Computed values

## Si(100)-(2×1) fully terminated by H–Si–Si–NH2 dimers, all oriented the same way along the row, reaction N-H* + AlCl3 → N-AlCl2* + HCl (first ligand exchange), periodic cell with a 1.18 nm² cross section
HSE06-D3(BJ)//r²SCAN+rVV10 with a CCSD(T) cluster correction results
remark: r2SCAN+rVV10 missed its lab check on barriers; the saddle may be that of another motion
activation barrier, largest rise from a minimum to a saddle: 0.93 eV
saddle-point energy relative to the reactant asymptote: -1.21 eV
E_a,rev from an intermediate: 0.32 eV
overall energy barrier including desorption (largest rise from any state to a subsequent one): 1.24 eV

## clean TiN(100) slab, surface Ti atom (bonded to 5 N, and to Cl of the adsorbate; 0.1 Å above the adsorbate-free surface's top heavy atom) beside the adsorbed product of the step BCl3 → BCl2* + Cl*, adsorbate coverage of 0.86 per nm²
PBEsol ΔSCF on r²SCAN+rVV10 geometries results
remark: its lab check passed, but had no case like this; the product may have lower forms
binding energy offset of the titanium 2p3/2 photoemission peak from the substrate's own peak: 0.44 eV

## Cu in place of Si at the WSi2(110) (tetragonal) / TaN(0001) (WC-type, Ta-terminated) coincidence interface, substitution at the most compressed Si site, coverage one solute per 0.71 nm², 4 and 9 surface cells matched, relative rotation 0.2°, TaN strained 3.1% and 2.3%
r²SCAN results
remark: not checked against measurements; an idealized interface, with no sites tried inside the TaN
solute segregation energy, referenced to a substitutional site in bulk WSi2 (negative values favour segregation): 0.02 eV

## α-cristobalite SiO2(101) with 4.9 single silanols per nm², reaction La-O-H* + ZnEt2 → La-O-ZnEt* + C2H6 (next cycle's ligand exchange; following O-H* + LaCp3 → O-La(C5H5)2* + CpH and then O-La(C5H5)2* + H2O → O-La(C5H5)(OH)* + CpH and then O-La(C5H5)(OH)* + H2O → O-La(OH)2* + CpH; the grafted La is bonded to two O and two OH of the surface), 1.63 nm² cell
r²SCAN+rVV10 results
remark: this method missed its lab check on barriers; a higher saddle may lie on the way; the starting surface has a lower form
saddle-point energy relative to the reactant asymptote: -0.74 eV
activation barrier for the reverse reaction, starting from the adsorbed products: 1.90 eV

## aluminum nitride (AlN), pair made of boron incorporated on the aluminum sublattice and carbon incorporated on the nitrogen sublattice, charge +2, spin 1/2, about Cs symmetry, nucleus: B with 2 N at 1.50 to 1.51 Å and 1 C at 1.54 Å, part of the defect, 1.54 Å from the atom with the most spin
HSE06 results
remark: in a test radical the isotropic part was over 25% off the all-electron value
smallest-magnitude ¹¹B A-tensor principal component: -18.7 MHz
intermediate-magnitude principal value of A(¹¹B): -23.1 MHz
¹¹B principal hyperfine component A_zz (largest in magnitude): -25.6 MHz
core spin-polarisation contribution to the ¹¹B Fermi contact term: 1.58 MHz

## monoclinic zirconium oxide (No. 14), osmium incorporated on the zirconium sublattice, charge +2, spin 1, about C1 symmetry, nucleus: Zr with 7 O at 2.04 to 2.27 Å, 3.46 Å from the atom with the most spin
PBEsol on HSE06 geometries results
remark: hardly checked against measurements for such a metal; the isotropic part lacks core polarization
axial hyperfine parameter b of ⁹¹Zr (defined by A∥ = a + 2b): -1.20 MHz

## polar Pca2₁ phase of Hf0.5Zr0.5O2 with 6.25 cat.% La and 6.25 cat.% Ta, coherent with the (001) plane of the polar phase at -2% biaxial strain, in its own most stable orientation, one SQS supercell (Hf14Zr14La2Ta2O64)
r²SCAN results
remark: not checked against measurements
pseudocubic short-axis length: 4.987 Å
second-longest pseudocubic lattice parameter: 5.185 Å
longest pseudocubic axis: 5.311 Å

## argutite (germanium oxide), mercury incorporated on the germanium sublattice, charge 0, spin 1, about D2h symmetry, nucleus: Ge with 6 O at 1.87 to 1.89 Å, 3.47 Å from the atom with the most spin, mean of 4 alike
HSE06 results
e²qQ/h of ⁷³Ge: 13.9 MHz
η: 0.06
∫(ρ↑ − ρ↓) dV over the atom's Voronoi cell: -0.001 electrons
PAW-sphere s spin population of the atom: -0.001 electrons
spin-up minus spin-down p occupation in the atom's PAW sphere: -0.001 electrons
d-orbital spin population in the atom's PAW sphere: 0.001 electrons

## reaction of H3O⁺(aq) with the AlN model cluster Al(OH)2(H2O)-NH2 that hydrolyzes the Al–N bond, reactants plus 3 explicit H2O, etchant conc. 1 M, hydrolysis route
r²SCAN-D4/SMD//B3LYP-D4 results
remark: this method missed its lab check; the metal has fewer neighbors than in many solids, so may react far more easily than its film; the metal may hold too few waters; ωB97M-V's barriers on metals are below measured ones
Gibbs free energy barrier at 25 °C (largest rise from the reactants or any preceding minimum): 38.9 kJ mol⁻¹
log10(k_Eyring/s⁻¹) per bond at 25 °C with 1 mol/L etchant: 6.0

## diffusion of subsurface C toward the Ni/Si-terminated NiSi(010) surface, lattice parameters ordered b < a < c, 1.7 atoms nm⁻² C, C moving from its lowest-energy site at 0–2.15 Å depth up to its lowest-energy site on the surface
rev-vdW-DF2 results
remark: not checked against measurements; a host atom moved far off its site; the saddle leads to a state with a displaced host atom
overall activation energy (no ZPE): 0.67 eV
zero-point vibrational energy (ZPVE) correction to the barrier height: -0.01 eV
pre-exponential factor at 300 °C: 5.2e+12 s⁻¹

## gas-phase dissociative ionization e⁻ + As(iPr)3 → As(iPr)2⁺ + iPr + 2 e⁻
ωB97M-V//ωB97X-D3(BJ) results
remark: not checked against measurements
thermochemical onset at 0 K: 9.57 eV

## a shorted capacitor of wurtzite AlN (0001) between HfN(110) electrodes, 8 cation planes thick, rock-salt HfN strained to fit the film, abrupt single-domain model, at the interface that the polarization points toward
r²SCAN+rVV10 results
remark: not checked against measurements; the film reconstructed here
d(outermost film cations–first electrode plane): 2.18 Å
first-layer buckling of the electrode: 0.32 Å
areal charge density σ of the nearer electrode half from Bader analysis: -1.80 e/nm²
mean N Bader charge (outermost N sites of the film): -2.39 e
maximum height of the film's N atoms above its outermost cation plane: 0.50 Å

## amorphous multicomponent oxide with In, Ga and Zn cations in a mole ratio of 2:3:1, O atom (bonded to 2 In and 1 Ga; 2.18 Å from the defect) at interstitial H (charge +1; as a hydroxyl; nearest metals Ga at 2.4 Å, Ga at 2.5 Å, Ga at 2.9 Å, Ga at 2.9 Å and In at 3.4 Å)
r²SCAN results
remark: not checked against measurements; a learned potential made the glass; without the cell's charged background, about 0.2 eV higher per unit of positive charge; with the core hole its sign may differ
ΔE_B(O 1s, initial state) with respect to the pristine-film O average: 0.12 eV
initial-state O 1s core-level binding energy shift relative to the same atom in the defect-free structure: 0.33 eV

## decomposition of surface-bound Ir(CH2CHCH2)(CO)3 to surface-bound Ir(CH2CCH2)(CO)3 and H on Ir(211) with 2.2 coadsorbed CH2CHCH2 per nm², simulation cell of 1.82 nm² in the surface plane
r²SCAN+rVV10//rev-vdW-DF2 results
remark: the same calculation in rev-vdW-DF2 missed its lab check on clean surfaces' barriers
transition-state energy referenced to the vapor-phase reactant: -3.76 eV
change in transition-state energy from the clean surface, with both energies relative to the gas: 0.93 eV

## the reaction Si2H6* → 2 SiH3* on Ni-terminated δ-Ni2Si(100) (axes b < a < c) precovered with 2.9 CH2CHCH2 per nm², 1.05 nm² cell
r²SCAN+rVV10//rev-vdW-DF2 results
remark: the same calculation in rev-vdW-DF2 missed its lab check on clean surfaces' barriers; the layer rearranges into a higher form than its reference, and a lower one may exist; only an estimate, as no saddle converged
reverse activation energy relative to the separately adsorbed products: 1.29 eV
transition-state energy referenced to the vapor-phase reactant: -1.46 eV

## hydroxylated monoclinic HfO2(-111), with 2.3 terminal OH and 2.3 bridging OH per nm², C atom (bonded to H, O and 2 C; one of 4 alike) of intact adsorbed Hf(OiPr)4, coverage 0.57 per nm²
HSE06 ΔSCF on r²SCAN+rVV10 geometries results
remark: not checked against measurements
core-level C 1s binding-energy shift (relative to C bonded to H, O and 2 C in gaseous Hf(OiPr)4): -0.37 eV

## CH3CHI(ads) on PF3-precovered Mo(110) with a PF3 areal density of 3.6 × 10^14 cm⁻², simulation cell of 1.12 nm² in the surface plane
RPBE//rev-vdW-DF2 results
remark: the same calculation in rev-vdW-DF2 missed its lab check on clean surfaces
formation energy w.r.t. CH4(g) + HI(g) + H2(g): 2.94 eV

## hafnium orthosilicate (HfSiO4) (No. 141), pair made of fluorine incorporated on the oxygen sublattice and a silicon antisite on the hafnium site, charge 0, spin 1/2, about C1 symmetry, nucleus: Si with 3 O at 1.70 to 1.75 Å, part of the defect and with the most spin
r²SCAN on HSE06 geometries results
remark: the isotropic part lacks core polarization
²⁹Si isotropic hyperfine coupling constant: -2347 MHz
axial spin-dipolar term b of the ²⁹Si A-tensor (A∥ = a_iso + 2b): -54.4 MHz

## amorphous InGaZnO4 with 6.9 OH per nm², band of the bend of OH bonded to Ga and In (the 3rd highest in wavenumber of 4 such; 2 modes per cell) at the reacting site before the step O-H* + O-AlCl2* → (O)2AlCl* + HCl (earlier: AlCl3 monomer binds at O-H and loses Cl as HCl), 1.2 nm² cell
r²SCAN+rVV10 results
remark: such values missed their lab check in r2SCAN+rVV10; one small patch, and a learned potential made the glass; other bonds also changed, which the equation doesn't show
intensity-weighted centroid of the harmonic frequencies: 849 1/cm
harmonic wavenumber ν̃ of the deuterated analogue (D instead of H): 630 1/cm

## interstitial H in amorphous In-Ga-Sn oxide (In:Ga:Sn = 4:1:1), mean over sites
r²SCAN results
remark: a learned potential made the glass; not checked against measurements; the RPA puts such levels lower in energy; some of its traps are shallow in r2SCAN, and may ionise in a larger cell
E_CBM - E(+1/-1): -1.19 eV
energy separation E_C − E_T for the +1/-1 transition, each charge state having made any downhill hop: -1.18 eV

## a Ge vacancy near the interface of SiO2 on Si0.5Ge0.5(001) strained to Si, 2.1 Å into the Si0.5Ge0.5 from interface 1, at a site bonded to 2 Ge + 2 Si
r²SCAN results
remark: one site in one model; shallow levels aren't counted; the defect moves or rebonds away from this site; includes a wider rearrangement of the stack; the carrier is trapped on other atoms nearby; its rebonding leaves an atom further out short of a bond
equilibrium trap charge state with the Fermi level at E_v of Si0.5Ge0.5: 0.00 e
equilibrium charge state with E_F at the conduction band edge of Si0.5Ge0.5: -2 e

## 5 MoOCl4 (g) + 13 SiH4 (g) → Mo5Si3 (s) + 5 SiCl4 (g) + 5 SiO (g) + 26 H2 (g)
rev-vdW-DF2 results
remark: this method missed its lab check, putting depositions too far uphill
E_elec(products) − E_elec(reactants): -8.92 eV
reaction free energy at 200 °C with each gas at 1 bar: -19.33 eV
reaction free energy at 300 °C with each gas at 1 bar: -21.29 eV
reaction free energy at 400 °C with each gas at 1 bar: -23.31 eV

## cubic diamond (carbon), sulfur substitutional, charge state +1, total spin 1/2, approximate point group C3v
DD-PBE0 on HSE06 geometries results
summed spin population Σρ(C): 0.64 electrons
summed spin population Σρ(S): 0.36 electrons

## single Cu adatom on the Al(111) surface whose outermost layer is one-quarter Ag
PBEsol results
remark: not checked against measurements; the added element's arrangement is assumed
lowest-barrier direction's hop activation energy: 0.212 eV
E_a for exchange with a surface atom: 0.514 eV

## amorphous In-Ga-Zn oxide (In:Ga:Zn = 2:1:3), Zn atom (bonded to 4 O; to 5 O without the defect; 2.50 Å from the defect) at an O vacancy holding one H (charge -1; as H on metal; the missing O was bonded to 1 Ga and 3 Zn; nearest metals Ga at 1.8 Å, Zn at 1.9 Å, Zn at 2.5 Å, Zn at 2.9 Å and Zn at 3.3 Å)
HSE06 on r²SCAN geometries results
remark: such values missed their lab check; a learned potential made the glass; it may ionize in a larger cell; metals trap two of the electrons, and in HSE06 such forms are almost never as stable as charge +1
⁶⁷Zn quadrupole coupling constant (C_Q): -17.4 MHz

## Ni-site W at the [1-10] symmetric tilt Σ3 (112) grain boundary in CsCl-type NiAl, solute coverage of one atom per 0.80 nm²
r²SCAN results
remark: not checked against measurements
solute binding energy at the most stable site relative to a substitutional site in bulk NiAl, negative if bound: -0.47 eV

## bare w-ZnO(10-10), ordered monolayer of C6H6O (R-OH → RO* + H*, R = phenyl, H* on a surface anion), packing density 2.39 molecules/nm², 2 per supercell
rev-vdW-DF2 results
remark: this kind of calculation missed its lab check
SAM thickness (uncoated surface's top atom to molecules' top atom, H atoms excluded): 3.3 Å

## bilayer of a-HfO2 on top of a-In2O3, O atom (bonded to 1 H at 0.97 Å and 2 In at 2.08 to 2.19 Å; bonded to the added H; 3.2 Å into the amorphous In2O3 from the interface) at an In vacancy with added 3 H (charge +2; 3.5 Å into the amorphous In2O3 from the interface) in a stack
r²SCAN ΔSCF on HSE06 geometries results
remark: atoms' shifts narrowly missed their lab check; one small model of the interface; includes a wider rearrangement of the stack
E_B(O 1s, with defect) − E_B(O 1s, same atom without defect): 1.98 eV

## interstitial hydrogen in amorphous indium titanium oxide (In:Ti = 5:1), per-site values, averaged
HSE06 (relaxed in HSE06) + transition-state theory with r²SCAN prefactors results
remark: a learned potential made the glass; not checked against measurements; only 5 of 18 sites gave a value
log₁₀ Γ (Γ in s⁻¹), minimum-barrier hop from metal-bonded H to hydroxyl, charge -1, T = 100 °C: 3.1
log₁₀ Γ (Γ in s⁻¹), minimum-barrier hop from metal-bonded H to hydroxyl, charge -1, T = 250 °C: 6.0
log₁₀ Γ (Γ in s⁻¹), minimum-barrier hop from metal-bonded H to hydroxyl, charge -1, T = 400 °C: 7.7

## single iron adatom at an A-type step, with its square microfacet, on Co(0001)
r²SCAN+rVV10 results
remark: this method missed its lab check on barriers
activation energy for adatom hopping on the upper terrace: 0.070 eV
activation energy for adatom hopping along the foot of the step: 0.145 eV
activation energy for hopping down over the step edge, starting at the upper edge: 1.133 eV
additional step-edge barrier for hopping down, taken as descent saddle energy minus terrace saddle energy: 1.063 eV
push-out barrier for step descent, from the upper edge: 0.502 eV
additional step-edge barrier for exchange descent, taken as descent saddle energy minus terrace saddle energy: 0.432 eV

## B diffusion along the coincidence interface of Cu(111) with β-Si3N4(0001), matched at 9:1 surface cells, rotated by 0°, Si3N4 strained by -0.3% and -0.3%
PBEsol results
remark: the same calculation in r2SCAN missed its lab check; an idealized interface; a path might leave an antisite behind
diffusion activation energy along [-101], including any defect formation: 1.20 eV
diffusion activation energy along [1-21], including any defect formation: 1.20 eV
minimum activation energy over directions, referenced to bulk diffusion: 0.23 eV
activation enthalpy of s·δ·D_gb relative to volume diffusion, lowest-energy direction: -0.77 eV

## alpha-aluminium oxide, pair made of fluorine incorporated on the oxygen sublattice and hafnium incorporated on the aluminum sublattice, lowest formation energy configuration for each q
DD-r²SCAN results
remark: the supercell may bias an open shell's anisotropy; not checked against measurements
biaxial strain coefficient of the formation energy ((001) plane, tensile strain positive) in charge state -1, Fermi energy at the valence-band maximum: -548 meV/%
strain derivative of the defect formation energy for uniaxial stress along [100] (tensile strain positive), charge state -1, E_F at the VBM, minimum over defect orientations: -233 meV/%
max ∂E_form/∂ε for [100] uniaxial stress, tension positive, maximum taken over orientations, charge state q = -1, ε_F = VBM: -126 meV/%